Computed values

Q: What does PBEsol + transition-state theory with r²SCAN vibrations give for tetragonal Al2 Cu1 in I4/mcm (0.2 at.% Cu-rich) (remark: the same calculation in r2SCAN missed its lab check on diffusion in compounds; a lower path may exist)?
A: The Arrhenius activation energy at 300 °C of the net-transport (not tracer) diffusivity of whole formula units (along c) is 1.67 eV, the log10 of the net-transport (not tracer) diffusivity of whole formula units in cm²/s at 100 °C (along c) is -25.0, the log10 of the net-transport (not tracer) diffusivity of whole formula units in cm²/s at 300 °C (along c) is -17.1 and the log10 of the net-transport (not tracer) diffusivity of whole formula units in cm²/s at 400 °C (along c) is -14.9.

Task: estimate the r²SCAN + transition-state theory with r²SCAN vibrations result for tetragonal Mo5 Si3 in I4/mcm (no deviation from stoichiometry) (remark: this method missed its lab check on diffusion in compounds; a lower path may exist).
Answer: Arrhenius activation energy at 300 °C of the net-transport (not tracer) diffusivity of whole formula units (along c) 3.24 eV, log10 of the net-transport (not tracer) diffusivity of whole formula units in cm²/s at 100 °C (along c) -44.5, log10 of the net-transport (not tracer) diffusivity of whole formula units in cm²/s at 300 °C (along c) -29.2, log10 of the net-transport (not tracer) diffusivity of whole formula units in cm²/s at 400 °C (along c) -25.0, prefactor of the net-transport (not tracer) diffusivity of whole formula units (along c) 0.2 cm²/s and activation volume of the net-transport (not tracer) diffusivity of whole formula units (along c) 0.43 atomic volumes

Q: What does PBEsol + transition-state theory with r²SCAN vibrations give for CaSi in Cmcm (0.2 at.% excess Si) (remark: the same calculation in r2SCAN missed its lab check on diffusion in compounds; a lower path may exist)?
A: The Arrhenius activation energy at 300 °C of the net-transport (not tracer) diffusivity of whole formula units (along a) is 1.78 eV, the log10 of the net-transport (not tracer) diffusivity of whole formula units in cm²/s at 100 °C (along a) is -26.8, the log10 of the net-transport (not tracer) diffusivity of whole formula units in cm²/s at 300 °C (along a) is -18.3 and the log10 of the net-transport (not tracer) diffusivity of whole formula units in cm²/s at 400 °C (along a) is -16.0.

Q: What does PBEsol + transition-state theory with r²SCAN vibrations give for orthorhombic Ru2 Si1 in Pnma (no deviation from stoichiometry) (remark: the same calculation in r2SCAN missed its lab check on diffusion in compounds; a lower path may exist)?
A: The Arrhenius activation energy at 300 °C of the net-transport (not tracer) diffusivity of whole formula units (along c) is 3.99 eV, the log10 of the net-transport (not tracer) diffusivity of whole formula units in cm²/s at 100 °C (along c) is -53.4, the log10 of the net-transport (not tracer) diffusivity of whole formula units in cm²/s at 300 °C (along c) is -34.5 and the log10 of the net-transport (not tracer) diffusivity of whole formula units in cm²/s at 400 °C (along c) is -29.3.

Task: estimate the PBEsol + transition-state theory with r²SCAN vibrations result for tetragonal Al4 Ca1 in I4/mmm (0.2 at.% Ca-rich) (remark: the same calculation in r2SCAN missed its lab check on diffusion in compounds; a lower path may exist).
Answer: Arrhenius activation energy at 300 °C of the net-transport (not tracer) diffusivity of whole formula units (along c) 2.22 eV, log10 of the net-transport (not tracer) diffusivity of whole formula units in cm²/s at 100 °C (along c) -31.2, log10 of the net-transport (not tracer) diffusivity of whole formula units in cm²/s at 300 °C (along c) -20.6 and log10 of the net-transport (not tracer) diffusivity of whole formula units in cm²/s at 400 °C (along c) -17.7

Task: estimate the PBEsol + transition-state theory with r²SCAN vibrations result for TiSi2 in Cmcm (stoichiometric crystal) (remark: the same calculation in r2SCAN missed its lab check on diffusion in compounds; leaves out a mechanism that could be faster; a lower path may exist).
Answer: Arrhenius activation energy at 300 °C of the net-transport (not tracer) diffusivity of whole formula units (along c) 4.38 eV, log10 of the net-transport (not tracer) diffusivity of whole formula units in cm²/s at 100 °C (along c) -57.9, log10 of the net-transport (not tracer) diffusivity of whole formula units in cm²/s at 300 °C (along c) -37.3 and log10 of the net-transport (not tracer) diffusivity of whole formula units in cm²/s at 400 °C (along c) -31.5

Task: estimate the r²SCAN + transition-state theory with r²SCAN vibrations result for tetragonal Si3 W5 in I4/mcm (no deviation from stoichiometry) (remark: this method missed its lab check on diffusion in compounds; leaves out a mechanism that could be faster; a lower path may exist).
Answer: Arrhenius activation energy at 300 °C of the net-transport (not tracer) diffusivity of whole formula units (in the basal plane) 6.72 eV, log10 of the net-transport (not tracer) diffusivity of whole formula units in cm²/s at 100 °C (in the basal plane) -87.2, log10 of the net-transport (not tracer) diffusivity of whole formula units in cm²/s at 300 °C (in the basal plane) -55.6, log10 of the net-transport (not tracer) diffusivity of whole formula units in cm²/s at 400 °C (in the basal plane) -46.8, prefactor of the net-transport (not tracer) diffusivity of whole formula units (in the basal plane) 3000 cm²/s and activation volume of the net-transport (not tracer) diffusivity of whole formula units (in the basal plane) 0.87 atomic volumes

Q: What does PBEsol + transition-state theory with r²SCAN vibrations give for orthorhombic Sc1 Si1 in Cmcm (0.2 at.% Si-rich) (remark: the same calculation in r2SCAN missed its lab check on diffusion in compounds; a lower path may exist)?
A: The Arrhenius activation energy at 300 °C of the net-transport (not tracer) diffusivity of whole formula units (along c) is 3.20 eV, the log10 of the net-transport (not tracer) diffusivity of whole formula units in cm²/s at 100 °C (along c) is -44.9, the log10 of the net-transport (not tracer) diffusivity of whole formula units in cm²/s at 300 °C (along c) is -29.9 and the log10 of the net-transport (not tracer) diffusivity of whole formula units in cm²/s at 400 °C (along c) is -25.7.

Q: What does RPBE + transition-state theory with r²SCAN vibrations give for orthorhombic Si1 Zr1 in Cmcm (no deviation from stoichiometry) (remark: the same calculation in r2SCAN missed its lab check on diffusion in compounds; a lower path may exist)?
A: The Arrhenius activation energy at 300 °C of the net-transport (not tracer) diffusivity of whole formula units (along a) is 5.58 eV, the log10 of the net-transport (not tracer) diffusivity of whole formula units in cm²/s at 100 °C (along a) is -74.4, the log10 of the net-transport (not tracer) diffusivity of whole formula units in cm²/s at 300 °C (along a) is -48.2 and the log10 of the net-transport (not tracer) diffusivity of whole formula units in cm²/s at 400 °C (along a) is -40.9.

Q: What does RPBE + transition-state theory with r²SCAN vibrations give for orthorhombic Ir1 Si1 in Pnma (0.2 at.% Ir-rich) (remark: the same calculation in r2SCAN missed its lab check on diffusion in compounds; the perfect crystal would probably distort at 0 K; a lower path may exist; the crystal distorts easily, so it may depend on the cell; may not be converged with the cell's size)?
A: The Arrhenius activation energy at 300 °C of the net-transport (not tracer) diffusivity of whole formula units (along a) is 2.27 eV, the log10 of the net-transport (not tracer) diffusivity of whole formula units in cm²/s at 100 °C (along a) is -36.3, the log10 of the net-transport (not tracer) diffusivity of whole formula units in cm²/s at 300 °C (along a) is -25.6 and the log10 of the net-transport (not tracer) diffusivity of whole formula units in cm²/s at 400 °C (along a) is -22.6.

Task: estimate the r²SCAN + transition-state theory with r²SCAN vibrations result for HfSi in Pnma (0.2 at.% excess Si) (remark: this method missed its lab check on diffusion in compounds; a lower path may exist).
Answer: Arrhenius activation energy at 300 °C of the net-transport (not tracer) diffusivity of whole formula units (along c) 4.73 eV, log10 of the net-transport (not tracer) diffusivity of whole formula units in cm²/s at 100 °C (along c) -65.1, log10 of the net-transport (not tracer) diffusivity of whole formula units in cm²/s at 300 °C (along c) -43.0, log10 of the net-transport (not tracer) diffusivity of whole formula units in cm²/s at 400 °C (along c) -36.8, prefactor of the net-transport (not tracer) diffusivity of whole formula units (along c) 0.04 cm²/s and activation volume of the net-transport (not tracer) diffusivity of whole formula units (along c) 0.76 atomic volumes

Task: estimate the RPBE + transition-state theory with r²SCAN vibrations result for hexagonal Nb1 Si2 in P6222 (no deviation from stoichiometry) (remark: the same calculation in r2SCAN missed its lab check on diffusion in compounds; a lower path may exist).
Answer: Arrhenius activation energy at 300 °C of the net-transport (not tracer) diffusivity of whole formula units (in the basal plane) 6.16 eV, log10 of the net-transport (not tracer) diffusivity of whole formula units in cm²/s at 100 °C (in the basal plane) -82.6, log10 of the net-transport (not tracer) diffusivity of whole formula units in cm²/s at 300 °C (in the basal plane) -53.5 and log10 of the net-transport (not tracer) diffusivity of whole formula units in cm²/s at 400 °C (in the basal plane) -45.5